Calculated properties

(CH3)2NNH2 on EtCp-precovered Mo(110) (2.3 EtCp/nm²), in-plane cell area 1.75 nm²
functional: r2SCAN+rVV10//rev-vdW-DF2
remark: the same calculation in rev-vdW-DF2 missed its lab check on clean surfaces
adsorption energy (negative if bound): -1.01 eV

CH3CH2OH adsorbate on Ru(0001) with a preadsorbed chd density of 1.9 nm⁻², 1.59 nm² cell, chd: 1,3-cyclohexadiene
functional: optB88-vdW//rev-vdW-DF2
remark: the same calculation in rev-vdW-DF2 missed its lab check on clean surfaces
adsorption energy (negative if bound): -0.83 eV

Zn(C2H5)2 adsorbed on Rh(111) precovered with 1.9 acac per nm², 1.57 nm² cell, acac: acetylacetonate
functional: rev-vdW-DF2
remark: this method missed its lab check on clean surfaces; an adsorbed state may be short-lived; only a state on top of the layer, and a chemisorbed one may have been missed; it may split as it lands
adsorption energy (negative if bound): -0.42 eV

BH3 adsorbed on the Ir(211) surface precovered with 12.8 × 10^14 F atoms/cm², in-plane cell area 1.09 nm²
functional: RPBE//rev-vdW-DF2
remark: the same calculation in rev-vdW-DF2 missed its lab check on clean surfaces; the layer rearranges into a higher form than its reference, and a lower one may exist
adsorption energy (negative if bound): -1.16 eV